DFT results

Formula  Symmetry  System  Theory  Remark  Result
Au3In4  I-43d, No. 220  substitutional silver impurity at the gold site, 1-in-12 replacement  DFT-HSE06  doubtful  near-Fermi-level density of states (DOS, window half-width ≈ 0.4 eV) 0.246 states/eV per atom
PtNiPb2O6  R3  -  DFT-PBEsol  not the ground state  near-Fermi-level density of states (DOS, window half-width ≈ 0.4 eV) 0.474 states/eV per atom; degree of spin polarisation around EF -6.03 %; maximum local spin moment 1.210 μB